Simulation summary

Q: What does PBEsol give for the (11-20) surface of LaYSeS in No. 160 (4.0 Å thick film)?
A: The γ_surf is 1.07 J/m².